First-principles data

Within LAK on r2SCAN geometries, an H atom (of a hydroxyl; nearest O at 0.973 and 2.35 Å; its O has Ga at 1.94 Å (which has 4 O), Zn at 2.19 Å (5 O), Zn at 2.31 Å (4 O)) at interstitial H (charge +1; as a hydroxyl; nearest metals Zn at 2.4 Å, Ga at 2.5 Å, In at 2.7 Å, Zn at 2.8 Å and Ga at 3.1 Å) in amorphous In-Ga-Zn oxide (In:Ga:Zn = 2:1:1) (remark: such values missed their lab check, which had only other elements; a learned potential made the glass) is found to have a C_Q(²H) of 0.276 MHz and a quadrupolar asymmetry parameter ηQ of 0.03.